Computed values

PET-OMat-S+D3(BJ) (machine-learned potential) run on Al5InSb2As4 (space group P3m1) finished: incompressibility = 61 GPa
HSE06 hybrid DFT run on Pd7Pb (space group Fm-3m), at 8 GPa finished: density of states within about 0.2 eV of the Fermi energy = 0.743 states/eV per atom
r2SCAN meta-GGA run on CsCdZn3As3 (space group Pmm2) finished: photon energy at which the absorption coefficient reaches 10 μm⁻¹ = 2.022 eV, reflectance at 589 nm = 38.05 %, RI at 589 nm = 4.138, imaginary refractive index (589 nm) = 0.565, RI at 193 nm = 0.963, imaginary refractive index (193 nm) = 2.094
r2SCAN meta-GGA run on Ru2Co3Si10 (space group R-3m), at 7.5 gigapascals finished: relative volume variation = -3.511 %
PET-OMat-S (machine-learned potential) run on FeAu (space group P4/mmm) finished: single-crystal elastic constant C44 = 66.97 GPa, Hill-averaged Poisson ratio = 0.367, longitudinal wave velocity of the polycrystalline aggregate = 3.693 km/s, S-wave velocity of the polycrystalline material = 1.694 km/s, θD from elastic constants = 229.5 K
WC run on SrCaPt6Al4 (space group P6/mmm) (remark: doubtful: it includes the strain energy of another functional's geometry) finished: heat of formation = -1.03 eV per atom
SOGGA run on WGaF6 (space group F-43m) finished: cell volume per atom = 17.5 A^3/atom
PET-OMat-S (machine-learned potential) run on CaPtSi3 (space group Cmmm) finished: minimum optical phonon frequency ω_min at the Γ point (imaginary modes negative) = -122.8 cm⁻¹